Computed values

Within PBEsol, KHSe (space group Ama2) is found to have a volumetric mass density of 1.941 g/cm³, a nearest-neighbor distance averaged over all atoms of 2.077 Å, a unit-cell parameter a of 8.794 Å, a b lattice parameter of 6.973 Å, a c of 6.644 Å and a K-site bond length averaged over the 4 nearest neighbours of 3.261 Å. ordered InAs₀.₂₅Sb₀.₇₅ (space group P4̄m2) was studied in r2SCAN, where its volumetric mass density equals 5.569 g/cm³, its nearest-neighbor distance averaged over all atoms equals 2.778 Å, its unit-cell parameter a equals 4.564 Å, its c equals 12.87 Å and its In-site bond length averaged over the 4 nearest neighbours equals 2.794 Å. Within HSE06, K2GaAlO4 (space group P2/m) is found to have a volumetric mass density of 4.266 g/cm³, a nearest-neighbor distance averaged over all atoms of 2.140 Å, a unit-cell parameter a of 5.188 Å, a b lattice parameter of 2.991 Å, a c of 6.238 Å and a β (conventional cell) of 106.1 deg. Ba3SnO4 (space group I4/mmm) was studied in r2SCAN, where its volumetric mass density equals 6.236 g/cm³, its nearest-neighbor distance averaged over all atoms equals 2.381 Å, its unit-cell parameter a equals 6.545 Å, its c equals 7.394 Å and its Sn-site bond length averaged over the 4 nearest neighbours equals 2.121 Å.